{"compound": "CuHfSi2", "space_group": "P4/nmm, No. 129", "method": "r2SCAN+rVV10, for the best-conducting or the mean polarisation", "first plasmon energy E_p (best-conducting or mean polarisation) [eV]": 18.83}
{"compound": "K2AgAs", "space_group": "Cmcm", "method": "HSE06 hybrid DFT", "calculated bandgap energy [eV]": 1.82}
{"compound": "SnAl4Ni5", "space_group": "P4/mmm, No. 123", "method": "DFT (PBEsol)", "mass density [g/cm³]": 6.93, "N(E_F) [per eV per atom]": 0.41}
{"compound": "Re4V3Si", "space_group": "R-3m, No. 166", "method": "DFT (PBEsol)", "Allen–Dynes logarithmic average frequency [meV]": 21.4, "λ_L (clean limit) [nm]": 55, "clean-limit coherence length [nm]": 256, "superconducting gap variation over the Fermi surface [%]": 52, "twice the first moment of the Eliashberg function α²F(ω) [meV²]": 315}
{"compound": "PdK2Br6", "space_group": "R-3, No. 148", "method": "r2SCAN+rVV10", "cell volume per atom [Å³ per atom]": 29.3}
{"compound": "BaLiSb", "space_group": "P63/mmc, No. 194", "method": "HSE06 hybrid DFT", "calculated smallest direct band-gap energy E_g,dir [eV]": 1.46}
{"compound": "AgCsP2O6", "space_group": "C2, No. 5", "system": "gap: G0W0", "method": "G0W0@r2SCAN", "calculated G0W0 direct quasiparticle gap [eV]": 5.75}
{"compound": "Re5Mo6Cs9O40", "space_group": "P2, No. 3", "system": "spin polarisation off", "method": "r2SCAN meta-GGA", "calculated bandgap energy [eV]": 3.81}
{"compound": "VAuO3", "space_group": "C2/m, No. 12", "method": "r2SCAN+rVV10", "net magnetic moment μ [μB/atom]": 0.00}
{"compound": "ThHSe", "space_group": "P4/nmm, No. 129", "method": "r2SCAN+rVV10", "formation energy from the elements [eV per atom]": -1.33}
{"compound": "ZnLa2As4", "space_group": "P-4m2, No. 115", "method": "r2SCAN+rVV10", "net magnetic moment μ [μB/atom]": 0.00}
{"compound": "ZrScN2", "space_group": "P4/mmm, No. 123", "method": "phonons alone in PBEsol, at 300 K", "300 K mean free path of conduction electrons [nm]": 11.4}